Simulation summary

- Nb3VSe8 (P3m1), neutral Nb vacancy (site 3 of 3), 36-atom cell: PBE+D3(BJ) average outward relaxation of the first-neighbor shell around the defect -0.071 Å, largest host-atom relaxation distance 0.102 Å